compound; space group; case; functional; remark; result
initially bare monoclinic HfO2(-111), after adding 10.7 HF per nm²; -; one impact of a neutral 25 eV Ar atom, incident along the normal, on a line that passes 1.26 Å from H 0.3 Å below the top and 1.79 Å from F 0.2 Å below the top, slab at 0 K, depths below the host's highest atom, negative above it; r²SCAN molecular dynamics; "the total energy wasn't well conserved; one trajectory, not a mean"; "potential energy gain after 206.6 fs 10.29 eV; potential energy gain after 327.4 fs 10.73 eV"
IrSi; Pnma, #62; palladium at the silicon position; PBEsol on r²SCAN geometries; not checked against measurements; Pd impurity formation energy, referenced to bulk Pd and bulk Si 3.01 eV
Mo; Im-3m, #229; isolated 1.18 nm thick (111) slab, 13 atomic planes, ordered array of 5.8 Cl adatoms per nm² on the upper surface; r2SCAN meta-GGA; -; density of states at the Fermi energy per conductor atom 0.612 states/(eV atom)
α-TeO2; -; erbium at the tellurium position; HSE06 hybrid DFT; -; "closest erbium–oxygen distance, charge state -1 2.17 angstrom; off-center displacement of Er (charge state -1) 0.35 angstrom"